compound & space group & functional & remark & lowest zone-centre optic mode frequency (negative when imaginary) [cm⁻¹] \\
\hline
PdSc$_5$Si$_4$ & P4/mmm & DFT-r2SCAN & doubtful: the cell's symmetry or starting geometry may have kept it from a lower structure & -26.96 \\
CdHgZn2S4 & Pm & SevenNet-l3i5+D3(BJ) (machine-learned potential) & - & 32.50 \\